DFT results

HSE06 gives the (10-10) surface of MgAu4CuAl2 [R-3m] (3.9 Å film) a calculated E_gap of 0.0 eV.